Q: What does rev-vdW-DF2 give for an adlayer of (CH3)3CN on W(110) (1.78 nm² cell)?
A: The work function (0.6 per nm²) is 4.64 eV, the mean Bader charge per adsorbate (0.6 per nm²) is -0.95 e, the work function (1.1 per nm²) is 4.30 eV, the mean Bader charge per adsorbate (1.1 per nm²) is -0.97 e, the work function (1.7 per nm²) is 4.02 eV and the mean Bader charge per adsorbate (1.7 per nm²) is -0.98 e.

Q: What does r2SCAN give for a free-standing 0.95 nm diameter [2-1-10] nanowire of MoP (P-6m2) (16 atoms per repeat, as Mo8P8) (remark: this method missed its lab check on elements' work functions; magnetic here, unlike the bulk, perhaps spuriously)?
A: The work function is 4.52 eV.

Task: estimate the r²SCAN+rVV10 result for a coherent epitaxial Nb film on Os(0001) (2-ML overlayer).
Answer: work function 5.20 eV, shortest distance from the first layer to substrate Os 2.83 Å, Bader charge per atom of the first layer 0.41 e, magnitude of the top layer's Hirshfeld spin moment per atom 0.00 μB and top layer's d-band centre relative to the Fermi level 0.88 eV

Task: estimate the rev-vdW-DF2 result for an adlayer of CH3 on Si-terminated MnP-type RhSi(011) (axes b < a < c) (1.58 nm² cell).
Answer: work function (0.6 per nm²) 4.78 eV, mean Bader charge per adsorbate (0.6 per nm²) -0.64 e, work function (2.5 per nm²) 4.64 eV, mean Bader charge per adsorbate (2.5 per nm²) -0.64 e, work function (3.8 per nm²) 4.54 eV and mean Bader charge per adsorbate (3.8 per nm²) -0.64 e

Q: What does RPBE on rescaled r²SCAN geometries give for a free-standing 0.65 nm diameter [100] nanowire of ScAl₃ (Pm-3m) (8 atoms/cell, cell formula Al₆Sc₂) (remark: this method missed its lab check on elements' work functions)?
A: The work function is 3.63 eV.

Task: estimate the rev-vdW-DF2 result for an adlayer of atomic B on Pt(111) (1.29 nm² cell) (remark: the surface itself rearranges; may be far too high, as forms that rebuild the surface were set aside).
Answer: work function (7.0 per nm²) 5.67 eV, mean Bader charge per adsorbate (7.0 per nm²) 0.57 e, work function (9.3 per nm²) 5.38 eV, mean Bader charge per adsorbate (9.3 per nm²) 0.60 e, work function (14.8 per nm²) 5.42 eV and mean Bader charge per adsorbate (14.8 per nm²) 0.35 e

Task: estimate the rev-vdW-DF2 result for the N(CH₃)₂ adlayer on the Si-terminated (10-11) surface of hexagonal MoSi₂ (surface cell area 1.07 nm²) (remark: the surface itself rearranges).
Answer: work function (6.6 per nm²) 3.21 eV and mean Bader charge per adsorbate (6.6 per nm²) -0.77 e

Task: estimate the rev-vdW-DF2 result for an adlayer of NH3 on Si-terminated TiSi(210) (axes b < c < a) (0.97 nm² cell).
Answer: work function (7.2 per nm²) 2.16 eV, mean Bader charge per adsorbate (7.2 per nm²) -0.08 e, work function (8.2 per nm²) 2.21 eV and mean Bader charge per adsorbate (8.2 per nm²) -0.10 e

Task: estimate the rev-vdW-DF2 result for the OH/ZrSi₂(021) adlayer (Si-terminated substrate, axes c < a < b) (surface cell area 0.92 nm²) (remark: the surface itself rearranges; at best metastable in rev-vdW-DF2; may be far too high, as forms that rebuild the surface were set aside).
Answer: work function (17.5 per nm²) 3.49 eV and mean Bader charge per adsorbate (17.5 per nm²) -0.81 e

Q: What does r²SCAN+rVV10 give for a coherent epitaxial Nb film on Zr(0001) (2-ML overlayer) (remark: the slab's magnetism may be an artefact)?
A: The work function is 4.07 eV, the shortest distance from the first layer to substrate Zr is 2.88 Å, the magnitude of the top layer's Hirshfeld spin moment per atom is 0.80 μB and the top layer's d-band centre relative to the Fermi level is 0.93 eV.

Task: estimate the r²SCAN+rVV10 result for an inhibitor layer of benzotriazole (bound by benzotriazole → C6H4N3* + ½ H2) on Cu(111) (clean surface) (inhibitor coverage 0.7 nm⁻² (molecules), 1.48 nm² cell).
Answer: work function 4.49 eV

Q: What does RPBE//r²SCAN+rVV10 give for initially bare CoSi2(111), ending in a Si-Co-Si trilayer, after adsorbing 24.6 H per nm² (1.10 nm² surface cell) (remark: a rebuilt layer, which a real surface needn't reach)?
A: The work function is 4.48 eV and the change in work function from the unmodified surface is -0.57 eV.

Task: estimate the rev-vdW-DF2//r²SCAN+rVV10 result for initially bare Al(111), after adsorbing 3.6 N per nm² (0.83 nm² cell) (remark: a rebuilt layer, which a real surface needn't reach; r2SCAN+rVV10 missed its lab check on level shifts).
Answer: work function 4.44 eV and change in work function from the unmodified surface 0.20 eV

Task: estimate the rev-vdW-DF2 result for SiF adlayer on the Mo(110) surface (surface cell area 1.12 nm²).
Answer: work function (0.9 per nm²) 5.19 eV, mean Bader charge per adsorbate (0.9 per nm²) -0.34 e, work function (3.6 per nm²) 6.09 eV, mean Bader charge per adsorbate (3.6 per nm²) -0.30 e, work function (7.1 per nm²) 6.25 eV and mean Bader charge per adsorbate (7.1 per nm²) -0.17 e

Q: What does rev-vdW-DF2 give for an adlayer of CH3C on Si-terminated HfSi(210) (axes b < c < a) (1.07 nm² cell)?
A: The work function (5.6 per nm²) is 3.56 eV, the mean Bader charge per adsorbate (5.6 per nm²) is -1.51 e, the work function (6.5 per nm²) is 3.71 eV, the mean Bader charge per adsorbate (6.5 per nm²) is -1.48 e, the work function (7.5 per nm²) is 3.57 eV and the mean Bader charge per adsorbate (7.5 per nm²) is -1.48 e.

Q: What does rev-vdW-DF2 give for HCOO adlayer on the Ru(0001) surface (surface cell area 1.02 nm²)?
A: The work function (1.0 per nm²) is 4.96 eV, the mean Bader charge per adsorbate (1.0 per nm²) is -0.59 e, the work function (4.9 per nm²) is 4.06 eV, the mean Bader charge per adsorbate (4.9 per nm²) is -0.56 e, the work function (5.9 per nm²) is 3.91 eV and the mean Bader charge per adsorbate (5.9 per nm²) is -0.55 e.

Q: What does RPBE on rescaled r²SCAN geometries give for a free-standing 1.5 nm diameter [100] nanowire of NiSi (Pnma) (76 atoms per repeat, as Ni38Si38) (remark: this method missed its lab check on elements' work functions)?
A: The work function is 4.57 eV.

Task: estimate the r2SCAN result for a free-standing 0.63 nm diameter [110] nanowire of NiSi₂ (Fm-3m) (9 atoms/cell, cell formula Ni₃Si₆) (remark: this method missed its lab check on elements' work functions).
Answer: work function 4.92 eV

Q: What does rev-vdW-DF2 give for the NH₂ adlayer on the N-terminated ε-TaN(10-11) surface (surface cell area 1.12 nm²)?
A: The work function (8.9 per nm²) is 3.19 eV, the mean Bader charge per adsorbate (8.9 per nm²) is -0.53 e, the work function (9.8 per nm²) is 3.19 eV, the mean Bader charge per adsorbate (9.8 per nm²) is -0.53 e, the work function (10.7 per nm²) is 3.21 eV and the mean Bader charge per adsorbate (10.7 per nm²) is -0.53 e.

Task: estimate the rev-vdW-DF2 result for an adlayer of C2H4 on Al/Rh-terminated RhAl(110) (1.01 nm² cell).
Answer: work function (4.0 per nm²) 3.63 eV, mean Bader charge per adsorbate (4.0 per nm²) -0.19 e, work function (4.9 per nm²) 3.73 eV, mean Bader charge per adsorbate (4.9 per nm²) -0.26 e, work function (5.9 per nm²) 3.59 eV and mean Bader charge per adsorbate (5.9 per nm²) -0.27 e

Task: estimate the r²SCAN+rVV10 result for Cu adatom on freestanding perfect graphene, biaxially stretched by 4% (adatom binding site, substrate supercell of 72 atoms).
Answer: work function (on the atom's side) 4.39 eV

Q: What does rev-vdW-DF2 give for an adlayer of CH3C on Co(0001) (0.85 nm² cell)?
A: The work function (5.9 per nm²) is 3.80 eV, the mean Bader charge per adsorbate (5.9 per nm²) is -0.42 e, the work function (7.1 per nm²) is 3.67 eV, the mean Bader charge per adsorbate (7.1 per nm²) is -0.43 e, the work function (8.2 per nm²) is 3.56 eV and the mean Bader charge per adsorbate (8.2 per nm²) is -0.42 e.

Q: What does rev-vdW-DF2 give for single V atom on free-standing monolayer 1H-TaS₂ with a single Ta vacancy (adatom binding site, substrate supercell of 47 atoms)?
A: The work function (on the atom's side) is 6.13 eV.

Q: What does r²SCAN+rVV10 give for one Al atom on free-standing graphene with a 21.8° tilt boundary of pentagons and heptagons (where it lands, in a periodic sheet of 96 atoms)?
A: The work function (on the atom's side) is 4.16 eV.